Task: estimate the r2SCAN result for Mo2Mg4O9 (C2/c, No. 15).
Answer: largest atomic moment 0.48 μB, magnetisation 0.15 T and lead of parallel spins over the best other order 2 meV per magnetic atom

Task: estimate the r²SCAN+U result for Zn4Ni5Te3O18 (P3) (remark: the magnetic order is undecided).
Answer: largest atomic moment 1.70 μB, magnetisation 0.07 T and lead of parallel spins over the best other order -3 meV per magnetic atom

Q: What does r2SCAN give for Ni4PdPt3 (P4/mmm)?
A: The largest atomic moment is 0.96 μB, the magnetisation is 0.57 T, the size of the spin polarisation at Fermi level is 65 % and the lead of parallel spins over the best other order is 40 meV per magnetic atom.

Task: estimate the HSE06 result for MnSr2Si2O7 (P-421m, No. 113).
Answer: largest atomic moment 4.06 μB, magnetisation 0.00 T and lead of parallel spins over the best other order -2 meV per magnetic atom

Task: estimate the r2SCAN result for Ac3CoO6 (Cmc21) (remark: the magnetic order is undecided).
Answer: largest atomic moment 2.71 μB, magnetisation 0.27 T and lead of parallel spins over the best other order 0.0 meV per magnetic atom

Task: estimate the r2SCAN result for Cu6YO8 (Fm-3m, No. 225).
Answer: largest atomic moment 0.54 μB, magnetisation 0.06 T, size of the spin polarisation at Fermi level 1 % and lead of parallel spins over the best other order -48 meV per magnetic atom

Q: What does r2SCAN give for CrNi2S4 (Imma, No. 74)?
A: The largest atomic moment is 2.56 μB, the magnetisation is 0.22 T and the size of the spin polarisation at Fermi level is 71 %.

Q: What does r2SCAN give for Ba3Ir2Ga (P4/mmm) (remark: the magnetic order is undecided)?
A: The largest atomic moment is 0.02 μB, the magnetisation is 0.02 T and the size of the spin polarisation at Fermi level is 14 %.